HSE gives the point defect Er<sub>Mg</sub> in rutile magnesium difluoride (P4<sub>2</sub>/mnm, tetragonal) (remark: a lower state may be missing; this method missed its lab check on levels) an emission width at 300 K (hole capture at charge 0) of 0.75 eV.